Simulation summary

Formula	Space group	System	Theory	Remark	Result
Zn<sub>3</sub>LuPAs<sub>2</sub>	P-6m2	uniaxial [0001] strain of +1%, laterally clamped	PBEsol+U	doubtful	directional harmonic mean hole mass ⟨1/m<sub>h</sub>*⟩⁻¹ 0.189 m_e
TiFe<sub>2</sub>BaO<sub>6</sub>	R3	-	SCAN	-	directional harmonic mean hole mass ⟨1/m<sub>h</sub>*⟩⁻¹ 1.747 m_e; largest single-site spin moment (m<sub>max</sub>) 3.958 μB